Relaxed structures from a DFT study of F on O's site next to Li on Zn's site in InGaZnO4 (P2/m)

They can include metastable forms and reference structures, such as a clean host or a free molecule. Learned potentials proposed many of the starting structures, and made any amorphous part.

A periodic cell (FGa24In24LiO95Zn23, charge +1, net moment 1 μB), relaxed in HSE06:
168
Lattice="-6.6269 -7.6318 8.5523 -6.6422 7.5823 -8.6074 -3.3892 -9.5682 -8.6349" pbc="T T T"
O -9.888 -1.997 -14.991
Ga -8.365 -2.928 -14.512
O -13.36 -5.8 -12.824
O -6.732 -5.757 -12.793
O -9.996 -0.104 -12.825
O -9.975 -5.759 -12.683
O -11.628 -2.911 -12.712
O -8.345 -2.931 -12.674
O -8.311 2.814 -12.656
In -11.677 -4.83 -11.722
In -8.345 0.882 -11.696
In -8.364 -4.845 -11.579
In -10.028 -1.962 -11.627
In -6.676 -1.945 -11.565
O -11.704 -6.749 -10.714
O -6.701 -3.886 -10.631
O -8.376 -1.005 -10.64
O -8.362 -6.756 -10.548
O -10.033 -3.877 -10.536
Ga -13.291 -9.565 -8.682
Zn -11.667 -6.717 -8.728
Zn -5.015 -6.746 -8.688
Zn -8.341 -0.999 -8.656
Ga -8.364 -6.748 -8.597
Ga -10.03 -3.887 -8.594
Zn -6.681 -3.875 -8.641
Ga -5.026 -0.997 -8.571
Ga -6.687 1.85 -8.595
Li -3.47 -9.532 -8.517
O -13.38 -7.715 -8.465
O -6.749 -7.719 -8.431
O -8.414 -4.861 -8.431
O -10.07 -1.995 -8.399
O -6.728 3.733 -8.406
O -9.98 -7.653 -8.316
O -11.639 -4.797 -8.297
O -4.973 -4.801 -8.29
O -6.629 -1.923 -8.301
O -8.287 0.942 -8.272
O -13.475 -9.68 -6.584
O -15.001 -6.772 -6.48
O -8.388 -6.753 -6.468
O -10.037 -3.909 -6.461
O -9.968 -9.552 -6.363
O -6.742 -9.601 -6.444
O -3.398 -3.883 -6.439
O -11.687 -1.037 -6.408
O -5.056 -1.009 -6.438
O -6.698 1.853 -6.418
O -8.346 4.682 -6.417
O -4.925 4.834 -6.371
O -11.612 -6.703 -6.344
O -4.961 -6.69 -6.318
O -13.253 -3.826 -6.318
O -6.611 -3.824 -6.348
O -8.255 -0.961 -6.34
O -9.926 1.887 -6.303
Ga -8.342 -10.517 -6.17
Ga -9.994 -7.668 -6.162
Ga -3.336 -7.67 -6.198
Ga -11.648 -4.816 -6.154
Zn -11.691 -10.53 -6.101
Zn -5.017 -10.517 -6.122
Zn -13.323 -7.706 -6.099
Zn -6.676 -7.67 -6.077
Zn -8.326 -4.819 -6.062
Ga -4.995 -4.81 -6.143
Zn -9.968 -1.965 -6.102
Ga -6.648 -1.941 -6.134
Zn -3.354 -1.946 -6.069
Ga -8.302 0.926 -6.137
Zn -4.993 0.928 -6.039
Zn -6.643 3.786 -6.032
O -8.359 -10.524 -4.225
O -9.998 -7.669 -4.218
O -11.648 -4.808 -4.202
O -5.016 -4.8 -4.196
O -6.657 -1.952 -4.192
O -13.299 -1.92 -4.168
O -8.321 0.909 -4.187
O -10.004 -13.326 -4.135
O -11.68 -10.5 -4.116
O -13.289 -7.709 -4.111
O -6.662 -7.647 -4.089
O -8.298 -4.802 -4.079
O -9.913 -1.97 -4.108
O -3.361 -1.945 -4.08
O -4.961 0.936 -4.052
O -11.657 0.89 -4.039
In -11.572 -1.042 -3.178
In -11.68 -12.422 -3.118
In -8.352 -12.411 -3.096
In -10.002 -9.573 -3.114
In -6.682 -9.567 -3.122
In -11.65 -6.725 -3.109
In -8.328 -6.719 -3.084
In -5.01 -6.709 -3.113
In -13.303 -3.876 -3.085
In -9.966 -3.873 -3.083
In -6.658 -3.855 -3.068
In -3.358 -3.852 -3.061
In -8.291 -1 -3.088
In -5.003 -0.986 -3.058
In -1.74 -1.004 -3.099
In -9.963 1.875 -3.082
In -6.642 1.877 -3.071
In -3.325 1.887 -3.04
O -11.684 -14.365 -2.137
O -6.701 -11.472 -2.104
O -8.354 -8.636 -2.097
O -10.005 -5.779 -2.086
O -3.377 -5.772 -2.077
O -11.65 -2.887 -2.093
O -5.022 -2.903 -2.057
O -6.671 -0.04 -2.069
O -8.376 -14.344 -2.002
O -10.011 -11.472 -1.988
O -11.632 -8.616 -1.964
O -5.034 -8.598 -1.951
O -13.3 -5.784 -1.987
O -6.66 -5.758 -1.955
O -8.315 -2.896 -1.951
O -9.976 -0.053 -1.982
O -1.681 -2.853 -1.945
O -3.306 -0.031 -1.95
Zn -6.689 -11.461 -0.119
Zn -8.33 -8.618 -0.121
Zn -9.972 -5.773 -0.104
Zn -3.349 -5.736 -0.095
Zn -11.637 -2.968 -0.104
Zn -4.984 -2.878 -0.07
Zn -6.618 -0.017 -0.082
Ga -8.384 -14.352 -0.044
Ga -10.009 -11.497 -0.04
Ga -5.034 -8.604 -0.017
Ga -6.673 -5.756 -0.024
Ga -8.323 -2.9 -0.012
Ga -1.693 -2.848 0.013
O -11.569 -0.937 -0.006
Ga -3.306 -0.036 0.011
O -8.391 -12.463 0.144
O -10.039 -9.609 0.18
O -11.695 -6.741 0.178
O -5.066 -6.728 0.215
O -6.714 -3.877 0.2
O -8.344 -1.007 0.182
O -1.724 -0.998 0.228
O -9.954 -15.271 0.282
O -6.626 -9.526 0.315
O -8.266 -6.684 0.307
O -9.923 -3.833 0.293
O -3.277 -3.808 0.31
O -4.925 -0.935 0.307
O -8.354 -2.892 2.137
O -6.695 -5.755 2.185
O -8.259 -8.567 2.292
O -9.89 -5.709 2.282
O -4.912 -2.831 2.254
Ga -6.647 -9.534 2.45
Zn -8.32 -12.422 2.513
Ga -8.283 -6.688 2.454
Zn -4.993 -6.679 2.535
Ga -9.942 -3.823 2.455
Zn -6.635 -3.806 2.508
Ga -3.307 -3.81 2.468
O -8.256 -6.716 4.437
In -6.638 -5.652 5.467
F -6.666 -7.65 6.6

A periodic cell (FGa24In24LiO95Zn23), relaxed in HSE06:
168
Lattice="-6.6269 -7.6318 8.5523 -6.6422 7.5823 -8.6074 -3.3892 -9.5682 -8.6349" pbc="T T T"
Li -10.033 -1.99 -17.077
O -9.959 -1.946 -14.899
O -13.363 -5.814 -12.817
O -6.698 -5.785 -12.787
O -8.343 -2.931 -12.812
O -10.004 -0.053 -12.815
O -10.004 -5.781 -12.686
O -11.661 -2.929 -12.712
O -8.31 2.826 -12.653
In -11.679 -4.836 -11.707
In -8.362 -4.821 -11.691
In -10.005 -1.973 -11.741
In -6.699 -1.959 -11.676
In -8.345 0.892 -11.68
O -11.708 -6.751 -10.698
O -6.722 -3.876 -10.67
O -8.377 -1.027 -10.682
O -8.363 -6.729 -10.566
O -10.016 -3.868 -10.574
Zn -11.687 -6.737 -8.708
Zn -5.013 -6.748 -8.675
Zn -6.691 -3.866 -8.684
Zn -8.341 -1.005 -8.701
Ga -13.384 -9.624 -8.641
Ga -6.696 -9.605 -8.618
Ga -8.368 -6.74 -8.621
Ga -10.025 -3.883 -8.636
Ga -5.036 -1 -8.593
Ga -6.686 1.859 -8.586
O -13.399 -7.735 -8.476
O -6.757 -7.716 -8.443
O -8.414 -4.854 -8.423
O -10.063 -1.997 -8.404
O -6.723 3.741 -8.405
O -9.975 -7.653 -8.323
O -11.628 -4.794 -8.316
O -4.985 -4.788 -8.303
O -6.636 -1.925 -8.298
O -8.285 0.93 -8.287
O -13.364 -9.611 -6.477
O -6.75 -9.594 -6.451
O -15.005 -6.761 -6.473
O -8.389 -6.749 -6.468
O -10.037 -3.901 -6.46
O -9.956 -9.55 -6.369
O -11.602 -6.689 -6.362
O -3.404 -3.88 -6.441
O -11.683 -1.037 -6.413
O -5.059 -1.01 -6.438
O -6.704 1.84 -6.429
O -8.35 4.679 -6.415
O -4.976 -6.672 -6.328
O -13.247 -3.823 -6.326
O -6.615 -3.818 -6.34
O -8.259 -0.961 -6.335
O -9.926 1.881 -6.313
O -4.922 4.753 -6.292
Ga -14.978 -10.545 -6.241
Ga -8.341 -10.518 -6.167
Ga -9.991 -7.667 -6.167
Ga -3.348 -7.652 -6.19
Ga -11.638 -4.809 -6.153
Zn -11.675 -10.537 -6.095
Zn -5.025 -10.514 -6.122
Zn -13.315 -7.686 -6.089
Zn -6.682 -7.665 -6.076
Zn -8.331 -4.814 -6.075
Ga -5.007 -4.798 -6.141
Zn -9.968 -1.964 -6.096
Ga -6.654 -1.937 -6.137
Zn -3.358 -1.941 -6.071
Ga -8.304 0.917 -6.129
Zn -4.994 0.925 -6.038
Zn -6.641 3.779 -6.039
O -8.356 -10.524 -4.221
O -9.999 -7.672 -4.221
O -11.648 -4.813 -4.204
O -5.017 -4.795 -4.193
O -13.294 -1.915 -4.162
O -6.661 -1.945 -4.19
O -8.322 0.911 -4.182
O -10.001 -13.335 -4.131
O -11.643 -10.52 -4.108
O -13.286 -7.667 -4.102
O -6.661 -7.648 -4.088
O -8.3 -4.803 -4.086
O -9.916 -1.968 -4.101
O -3.359 -1.94 -4.081
O -11.657 0.883 -4.028
O -4.962 0.937 -4.049
In -11.677 -12.429 -3.105
In -8.351 -12.416 -3.098
In -10.002 -9.575 -3.103
In -6.679 -9.568 -3.11
In -11.65 -6.726 -3.094
In -8.329 -6.719 -3.094
In -5.009 -6.707 -3.096
In -13.298 -3.874 -3.076
In -9.969 -3.874 -3.082
In -6.662 -3.852 -3.075
In -3.358 -3.846 -3.057
In -11.567 -1.044 -3.128
In -8.3 -0.997 -3.067
In -5.007 -0.983 -3.058
In -1.736 -1.003 -3.091
In -9.964 1.862 -3.05
In -6.644 1.878 -3.056
In -3.326 1.889 -3.026
O -11.677 -14.371 -2.124
O -6.708 -11.477 -2.095
O -8.353 -8.634 -2.094
O -10 -5.786 -2.087
O -3.377 -5.758 -2.065
O -11.647 -2.907 -2.094
O -5.024 -2.9 -2.059
O -6.669 -0.039 -2.062
O -8.381 -14.34 -1.997
O -10.003 -11.478 -1.981
O -11.649 -8.629 -1.98
O -5.014 -8.61 -1.972
O -13.303 -5.777 -1.978
O -6.662 -5.757 -1.958
O -8.311 -2.905 -1.954
O -9.979 -0.059 -1.971
O -1.684 -2.85 -1.942
O -3.308 -0.032 -1.948
Zn -6.687 -11.463 -0.111
Zn -8.328 -8.617 -0.116
Zn -9.976 -5.764 -0.101
Zn -3.346 -5.737 -0.081
Zn -11.636 -2.873 -0.091
Zn -4.985 -2.879 -0.071
Zn -6.644 -0.026 -0.07
Ga -8.382 -14.358 -0.035
Ga -10.01 -11.498 -0.037
Ga -5.025 -8.61 -0.042
Ga -6.672 -5.758 -0.025
Ga -8.331 -2.901 -0.008
Ga -1.688 -2.848 0.02
O -8.392 -12.462 0.154
O -10.044 -9.606 0.174
O -11.696 -6.747 0.168
O -5.067 -6.735 0.201
O -6.712 -3.881 0.201
O -8.364 -1.018 0.172
O -1.725 -0.998 0.23
O -9.954 -15.269 0.287
O -6.62 -9.523 0.304
O -8.264 -6.684 0.306
O -9.927 -3.834 0.288
O -3.279 -3.806 0.313
O -11.567 -0.969 0.316
O -4.93 -0.938 0.303
O -8.349 -2.905 2.14
O -6.689 -5.764 2.186
O -8.254 -8.573 2.287
O -9.886 -5.727 2.278
O -4.911 -2.833 2.263
Zn -8.321 -12.418 2.517
Ga -6.638 -9.532 2.459
Ga -8.279 -6.694 2.458
Ga -9.94 -3.838 2.454
Zn -6.635 -3.812 2.512
Ga -3.306 -3.814 2.477
Zn -4.99 -6.688 2.553
O -8.254 -6.721 4.441
In -6.636 -5.658 5.478
F -6.665 -7.654 6.61
